First-principles data

With r²SCAN+rVV10, we obtain for tetragonal UH₄I₅ (I4) an E(VB) − E(VB−1) in the spin channel of the valence-band maximum of 0.06 eV. With r²SCAN+U, we obtain for monoclinic V₄O₃F₉ (C2) an E(VB) − E(VB−1) in the spin channel of the valence-band maximum of 0.17 eV. With r²SCAN+U, we obtain for FeVO4 (Pnc2) an E(VB) − E(VB−1) in the spin channel of the valence-band maximum of 0.14 eV. Calculations on NaGd2CuS4 (Cmcm) with r²SCAN yield an E(VB) − E(VB−1) in the spin channel of the valence-band maximum of 0.03 eV. With r²SCAN, we obtain for RbSr2RuO5 (Immm) an E(VB) − E(VB−1) in the spin channel of the valence-band maximum of 0.00 eV. With r²SCAN, we obtain for Cu5ZnO8 (F-43m) an E(VB) − E(VB−1) in the spin channel of the valence-band maximum of 0.05 eV. With r²SCAN+U, we obtain for trigonal NaCaUCl₆ (P3̄1c) an E(VB) − E(VB−1) in the spin channel of the valence-band maximum of 0.00 eV. Calculations on monoclinic PrVO₃ (P2₁/c) with r²SCAN+U yield an E(VB) − E(VB−1) in the spin channel of the valence-band maximum of 0.00 eV. With r²SCAN+rVV10, we obtain for orthorhombic Cs(O₂)₄ (Immm) an E(VB) − E(VB−1) in the spin channel of the valence-band maximum of 0.48 eV. With r²SCAN+U, we obtain for MnB2O4 (P21/c) an E(VB) − E(VB−1) in the spin channel of the valence-band maximum of 0.01 eV. Calculations on monoclinic TlCoNbSe₃ (P2₁/m) with r²SCAN yield an E(VB) − E(VB−1) in the spin channel of the valence-band maximum of 0.00 eV. With r²SCAN, we obtain for Cs2SbF8 (C2/m) an E(VB) − E(VB−1) in the spin channel of the valence-band maximum of 0.15 eV and an absolute VBM↑–VBM↓ separation of 0.39 eV. With r²SCAN+rVV10, we obtain for C8H9F8N4NiSb (P4/nmm) an E(VB) − E(VB−1) in the spin channel of the valence-band maximum of 0.00 eV. With r²SCAN, we obtain for Cu11Mg4O15 (Pm) an E(VB) − E(VB−1) in the spin channel of the valence-band maximum of 0.08 eV. Calculations on triclinic Fe(H₃PO₄)₂(H₂PO₄)₂ (P1̄) with r²SCAN+U+rVV10 yield an E(VB) − E(VB−1) in the spin channel of the valence-band maximum of 2.35 eV and an absolute VBM↑–VBM↓ separation of 1.46 eV. Calculations on monoclinic Li₄MnSbO₆ (C2) with r²SCAN+U yield an E(VB) − E(VB−1) in the spin channel of the valence-band maximum of 1.66 eV. Calculations on tetragonal Rb₄Mn₃Cl₁₀ (I4/mmm) with r²SCAN+U+rVV10 yield an E(VB) − E(VB−1) in the spin channel of the valence-band maximum of 0.00 eV. With r²SCAN, we obtain for Gd3BiO3 (C2/m) an E(VB) − E(VB−1) in the spin channel of the valence-band maximum of 0.02 eV. Calculations on triclinic Co(PF₆)₂ (P1̄) with r²SCAN+U+rVV10 yield an E(VB) − E(VB−1) in the spin channel of the valence-band maximum of 0.00 eV. Calculations on triclinic NH₄FeCl₃ (P1) with r²SCAN+U+rVV10 yield an E(VB) − E(VB−1) in the spin channel of the valence-band maximum of 0.53 eV. Calculations on rhombohedral Na₂DyPuO₆ (R3) with r²SCAN yield an E(VB) − E(VB−1) in the spin channel of the valence-band maximum of 0.01 eV. With r²SCAN, we obtain for Sr11Ru4O24 (I41/a) an E(VB) − E(VB−1) in the spin channel of the valence-band maximum of 0.00 eV. Calculations on rhombohedral TiV₂MoO₆ (R3) with r²SCAN+U yield an E(VB) − E(VB−1) in the spin channel of the valence-band maximum of 0.00 eV. With r²SCAN+rVV10, we obtain for K2MgNp2S6 (C2/m) an E(VB) − E(VB−1) in the spin channel of the valence-band maximum of 0.00 eV.